First-principles data

| crystal | space group | system | functional | remark | result |
|---|---|---|---|---|---|
| Ti2Co5Cu intermetallic | I4/mmm, tetragonal | - | DFT-r2SCAN | doubtful | density of states within about 0.4 eV of the Fermi energy 0.583 states/eV per atom; spin polarization near E_F -83.35 %; highest spin magnetic moment among all atomic sites 1.438 Bohr magnetons |
| CaAu2Ge2 | I4/mmm | - | r²SCAN+SOC | - | density of states within about 0.4 eV of the Fermi energy 0.300 states/eV per atom |
| Sc4AuAg2In intermetallic | R-3m, rhombohedral | Au_{Sc}^{0} (14-fold site), 32-atom cell | DFT-PBEsol | - | density of states within about 0.4 eV of the Fermi energy 0.763 states/eV per atom |
| TaSi2 (tantalum silicide) | P3212, trigonal | Pd_{Si}, 1 in 18 | DFT-r2SCAN | - | density of states within about 0.4 eV of the Fermi energy 0.286 states/eV per atom |